DFT results

Compound; Symmetry; Case; Method; Remark; Result
cubic Au; Fm-3m, No. 225; unsupported 0.95-nm-thick nanosheet with (111) faces, made, 4-atomic-layer film with current flowing along [10-1] at 300 K; RPBE on rescaled r2SCAN geometries; not checked against measurements; "G_ball/W 11.5 G₀/nm; specific ballistic conductance Gb/A 0.918 ×10¹⁵ S/m²; ballistic conductance per unit area normalised by its bulk value 1.05; conductivity normalised by its bulk value at the same constant τ 1.03"
the gas-phase reaction InEt3 + H2S → InEt2(SH) + C2H6; -; -; PBE0-D3(BJ); "not checked against measurements; the barrier from the reactants' complex may be much higher"; "ΔH‡ (298 K), one step, relative to separated reactants 11.9 kJ mol⁻¹; ΔS‡ (298 K, 1 bar), one step, relative to separated reactants -164 J/(mol K)"
diamond cubic Si; Fd-3m; vacancy of Si next to interstitial O, charge -1, spin 1/2, about C2v symmetry, nucleus: Si with 4 Si at 2.36 to 2.38 Å, 2.38 Å from the atom with the most spin, mean of 2 alike; r2SCAN on HSE06 geometries; "rough, as it's sensitive to the k-mesh; the isotropic part lacks core polarization"; "isotropic part of the ²⁹Si hyperfine tensor -26.5 MHz; anisotropic HF interaction constant b for ²⁹Si (defined by A∥ = a + 2b) -4.23 MHz"
loss of I⁺ from gas-phase WO2I2⁺ leaving neutral WO2I; -; -; ωB97M-V//ωB97X-D3(BJ); "not checked against measurements; includes a large, rough spin-orbit shift"; 0 K dissociation energy 3.24 eV
CCHCHC* → CHCHC* + C* step on silicon-terminated C54-TiSi2(111); -; -; harmonic transition-state theory on rev-vdW-DF2; "this method missed its lab check on barriers; the surface itself rearranges; a much lower path may exist"; "log10 k_fwd (s⁻¹) at 200 °C 1.5; log10 k_fwd (s⁻¹) at 300 °C 3.6; log10 k_fwd (s⁻¹) at 400 °C 5.1; log10(k_rev/s⁻¹) at 300 °C, per site at unit coverages 2.1"
amorphous HfO2 surface with an OH density of 6.7 nm⁻²; -; "reaction C3H9OSi* + H* → C3H10OSi at a full inhibitor layer of (dimethylamino)trimethylsilane (bound by SiMe3(NMe2) + H* → SiC3H9* + C2H7N; 2.5 per nm²), simulation cell cross-section 1.19 nm²"; transition-state theory on HSE06-D3(BJ)//r2SCAN+rVV10; "r2SCAN+rVV10 missed its lab check on layers' densities and losses; one patch of a glass that a learned potential made"; "log10 of the net rate per site in s⁻¹ at 150 °C, ignoring competing reactions -8.2; log10 of the net rate per site in s⁻¹ at 250 °C, ignoring competing reactions -3.1; log10 of the net rate per site in s⁻¹ at 350 °C, ignoring competing reactions 0.3; log10 of the net rate per site in s⁻¹ at 450 °C, ignoring competing reactions 2.7"
cubic MgAg2Cd; Fm-3m, No. 225; structure optimized with r2SCAN; HSE06 + Boltzmann transport with a constant mean free path; the same calculation in r2SCAN missed its lab check; low-field ordinary Hall constant at 295 K (positive if hole-like) 0.600 ×10⁻¹⁰ m³/C
non-polar orthorhombic (Pbcn) Hf0.5Zr0.5O2 with Zn on 3.12% of the cation sites and compensating vacancies on 1.56% of the O sites; -; stress-free, one quasi-random Zr16Hf15ZnO63 cell; PBEsol; not checked against measurements; energy relative to the polar o-phase (Pca2_1) 95.2 meV per formula unit
non-crystalline In–Ga–Zn oxide with [In]:[Ga]:[Zn] = 1:2:1; -; "O atom (neighbours Ga at 1.82 Å (which has 4 O), In at 2.06 Å (4 O), In at 2.24 Å (5 O); 3.21 Å from the defect) at an O vacancy (charge +2; the missing O was bonded to 2 Ga and 1 Zn; nearest metals Zn at 2.1 Å, Ga at 2.7 Å, Ga at 2.9 Å, Ga at 3.3 Å and Ga at 3.3 Å)"; r2SCAN ΔSCF; "not checked against measurements; a learned potential made the glass; includes a lasting rearrangement of the glass; without the cell's charged background, about 0.2 eV higher per unit of positive charge"; O 1s binding energy relative to the average for oxygen in the defect-free film -0.43 eV
isolated neutral Li–Os diatomic system; -; spin treatment: unrestricted, state: lowest found; scalar-relativistic r2SCAN; -; "⟨S²⟩ at 0.125 Å 0.75; ⟨S²⟩ at 0.15 Å 0.75; ⟨S²⟩ at 0.2 Å 0.75; ⟨S²⟩ at 0.25 Å 0.75; ⟨S²⟩ at 0.3 Å 0.75; ⟨S²⟩ at 0.35 Å 0.75"
pristine RuAl(110); -; "Mo atom (in Cl2MoO2; bonded to 2 O and 2 Cl, and to 2 Ru of the surface) of reacted MoO2Cl2 (split into Cl2MoO (on Al and Ru) and O (on Al and Ru)), surface coverage 1.00 nm⁻²"; r2SCAN on r2SCAN+rVV10 geometries; other products may be lower; "Mo Bader charge (ground state) 1.67 e; Bader atomic charge q(Mo) in the core-hole final state, hole charge counted 1.24 e; screening electrons gained by the adsorbate with the core hole (Bader count, which overstates charge transfer) 1.23"
alpha-Al2O3; R-3c, No. 167; silicon incorporated on the aluminum sublattice complexed with a vacancy on the aluminum sublattice, C3-symmetric defect with net charge -2; PBEsol at r2SCAN's lattice; -; average Si–O bond length over 3 bonds to the defect Si 1.775 angstrom
SiH2OC(CH3)(CHC(CH3)(O))/Ir(111); -; -; rev-vdW-DF2; "a pose with a barely broken bond is lower; some starts fell apart, so it may be short-lived"; "net charge of the adsorbed species by Bader analysis 0.09 e; adsorbate-induced work function change, one adsorbate per 1.03 nm² -1.26 eV; highest-frequency harmonic mode of the adsorbate 3056 cm-1"
gas-phase dissociative ionization e⁻ + Si(CH2SiMe3)Cl3 → SiCl3 + CH2SiMe3⁺ (rearranged) + 2 e⁻; -; -; ωB97M-V//ωB97X-D3(BJ); not checked against measurements; thermochemical reaction threshold ΔE(0 K) 10.49 eV
isolated Cr atom on suspended graphene with a 555-777 reconstructed double vacancy; -; -; HSE06+rVV10 on r2SCAN+rVV10 geometries; the same calculation in r2SCAN+rVV10 missed its lab check; "−ΔE_ads at the most stable site, relative to the free atom 1.76 eV; energy at the top of the pass-through barrier, relative to the atom far from the sheet 2.29 eV; energy at the most stable site relative to an adatom on the pristine sheet -1.50 eV; energy of the penetration transition state referenced to the adatom on the pristine sheet 2.54 eV"
step in which adsorbed MoF6 and adsorbed Si react to give adsorbed MoF5 and adsorbed SiF on Mo(110); -; -; harmonic transition-state theory on r2SCAN+rVV10//rev-vdW-DF2; "the same calculation in rev-vdW-DF2 missed its lab check on barriers; only an estimate, as no saddle converged; further bonds break past the saddle"; log10(k_rev/s⁻¹) at 300 °C, per site at unit coverages -9.8
non-crystalline In–Ga–Zn oxide with [In]:[Ga]:[Zn] = 3:2:1; -; O atom (bonded to 1 In, 1 Ga and 1 Zn at 1.85 to 2.16 Å) (the higher in coupling of 2 such), melt-quench model no. 1, without defects; r2SCAN with semicore states; "such values missed their lab check; a learned potential made the glass"; electric quadrupole coupling constant C_Q of the O-17 nucleus 5.82 MHz
C-adsorbed RuSi(110) (CsCl-type, mixed Ru/Si termination); -; cell cross-section 0.97 nm^2; RPBE//rev-vdW-DF2; "not checked against measurements; the surface itself rearranges; lies above a mixture of thinner and denser layers in rev-vdW-DF2"; "average formation energy per adsorbate at a coverage of 6.2 nm⁻², relative to gas-phase CH4 and H2 3.05 eV; average formation energy per adsorbate at a coverage of 8.2 nm⁻², relative to gas-phase CH4 and H2 3.08 eV; average formation energy per adsorbate at a coverage of 10.3 nm⁻², relative to gas-phase CH4 and H2 3.07 eV; average formation energy per adsorbate at a coverage of 12.3 nm⁻², relative to gas-phase CH4 and H2 3.09 eV"
amorphous In-Ga-Zn oxide (In:Ga:Zn = 5:1:3); -; O atom (bonded to 1 Ga and 2 Zn at 1.82 to 1.95 Å), defect-free, quenched sample 3; HSE06 on r2SCAN geometries; "such values missed their lab check; a learned potential made the glass"; electric quadrupole coupling constant C_Q of the O-17 nucleus -3.32 MHz
isolated neutral Co–Tl diatomic system; -; most stable electronic state found, E = 0 for the dissociated atoms; scalar-relativistic MP2; not checked against measurements; "pair interaction energy at an interatomic distance of 0.8 Å 468.3 eV; pair interaction energy at an interatomic distance of 0.9 Å 288.3 eV"
amorphous In-Ga-Zn oxide (In:Ga:Zn = 3:1:1); -; "O atom (bonded to 2 In and 1 Ga; to 2 In, 1 Ga and 1 Zn without the defect; 2.44 Å from the defect) at interstitial H (charge +1; as a hydroxyl; nearest metals In at 2.4 Å, In at 2.5 Å, In at 2.6 Å, Ga at 3.1 Å and In at 3.1 Å)"; r2SCAN; "such values missed their lab check; a learned potential made the glass"; "electric quadrupole coupling constant C_Q of the O-17 nucleus 3.38 MHz; quadrupole asymmetry parameter η 0.73"
substitutional W on the S site of freestanding single-layer Janus WSSe (2H phase); -; -; r2SCAN+rVV10; not checked against measurements; formation energy of the neutral defect with respect to body-centered cubic tungsten and α-sulfur 7.01 eV
SiH3F* dissociation to SiH3* + F* over the hexagonal MoSi2(10-11) surface with Si termination; -; -; optB88-vdW//rev-vdW-DF2; the same calculation in rev-vdW-DF2 missed its lab check; "Ea from the adsorbed reactant 0.84 eV; ETS − E(gas-phase reactant) 0.53 eV"
a free-standing (001) film of 12 cation layers cut from polar orthorhombic (Pca21) ZrO2; -; polar axis c, with 1 × (F⁻ added on the positive face and O replaced by F on the negative face) per 27 Å² cell; r2SCAN+rVV10; "the same calculation in HSE06 missed its lab check; the k-mesh can miss a band edge"; "IE from the bulk valence band edge (P⁺ face) 6.73 eV; IP (bulk VBM, P⁻ surface) 7.37 eV"